First-principles data

GdGaH in Cmcm | r²SCAN | compression modulus: 76 GPa
CrTc in Pm-3m | r²SCAN | compression modulus: 247 GPa
Ir2KAs2 in I4/mmm, no. 139 | r2SCAN+rVV10 | compression modulus: 67 GPa
Sc6ZnSiO2 in Fm-3m | r²SCAN | compression modulus: 115 GPa
La2O2Se in P-3m1 | r2SCAN+rVV10 | compression modulus: 101 GPa
BaCdSb2 in I4/mmm, no spin | r²SCAN | compression modulus: 38 GPa
Ni2CoGa in Fm-3m | r²SCAN | compression modulus: 189 GPa
EuIrGe2 in Cmcm | r²SCAN | compression modulus: 100 GPa
Li2GeF6 in P-31m | r²SCAN | compression modulus: 69 GPa
Y2ReOs3 in P63/mmc | PBE | compression modulus: 210 GPa
BiRbS2 in R-3m, no. 166 | r2SCAN+rVV10 | compression modulus: 44 GPa
Mg2(CN2)Cl2 in C2/m, no spin | r²SCAN | compression modulus: 64 GPa
ScCo2Si2 in I4/mmm | r²SCAN | compression modulus: 172 GPa
Ag2Pd6B in P-3m1, no. 164 | r²SCAN | compression modulus: 154 GPa
CsNiInF6 in Imma | r2SCAN+U | compression modulus: 49 GPa
Cu4CaAs2 in R-3m, no. 166 | r²SCAN | compression modulus: 90 GPa
TlGd3B4 in P-6m2, no. 187 | r²SCAN | compression modulus: 102 GPa
NaAlO2 in P41212 | r²SCAN | compression modulus: 86 GPa
orthorhombic AlGdO3 | PBE | compression modulus: 183 GPa [experimental value: bulk modulus 203 GPa (perovskite, adiabatic aggregate value)]
CsCl-type GdAl in Pm-3m | r²SCAN | compression modulus: 62 GPa
IrNi2LuB2 in Cmmm, no. 65 | r²SCAN | compression modulus: 227 GPa
Mg3Cr2Si3O12 in Ia-3d | r2SCAN+U | compression modulus: 164 GPa
SnRh2Y in Fm-3m, no. 225 | r²SCAN | compression modulus: 146 GPa
Li3NO4 in Pmn21, no. 31 | r²SCAN | compression modulus: 81 GPa